Calculated properties

Within CCSD(T)//ωB97X-D3(BJ), gaseous Sn(O2CH) (name: (formato)tin) (remark: not checked against measurements) is found to have a vertical ionization energy of 7.00 eV, an adiabatic IE of 6.88 eV, an EA_v of 0.57 eV, an adiabatic electron affinity (anion optimises to a rearranged structure) of 0.98 eV and a vertical detachment energy (VDE) of the structurally rearranged anion of 1.55 eV.
Within ωB97M(2)//PBE0-D3(BJ), the gas-phase reaction [BeCl2]2 → 2 BeCl2 (remark: not checked against measurements) is found to have an enthalpy of dissociation at 298 K of 102.4 kJ mol⁻¹.
Within a mean-field microkinetic model on r2SCAN+rVV10//rev-vdW-DF2 (worse than guessing on published processes), thermal ALD of RuSi on Ru/Si-terminated CsCl-type RuSi(110) from Ru(Me-amd)2(CO)2, then SiH4, then H2 (doses: 10 Pa for 2 s then 100 Pa for 10 s then 100 Pa for 10 s, with 5 s purges, Me-amd: N,N'-dimethylacetamidinate) (remark: this model missed its lab check; growth from the precursor alone may be false; the model has no sink for the precursor's carbon, so any that stays limits growth; saturation is unsure, as dense layers rebuild the surface; no growth of RuSi, with solid Si3N4 favoured; that may be false, as this functional puts deposition too far uphill; not yet steady) is found to have a net per-cycle Ru growth at 100 °C of 0.013 atoms/nm² and a net per-cycle Si growth at 100 °C of 0.020 atoms/nm².
the reactant complex of the gas-phase ligand exchange Ir(acac)(CO)2 + AlI3 → IrI(CO)2 + Al(acac)I2 (singlet; acac: acetylacetonate) was studied in ωB97X-D3(BJ), where its r(Al–O) for the bond made in the reaction equals 1.85 Å and its bond order (Mayer) of the Al–O bond formed on going from reactants to products equals 0.63.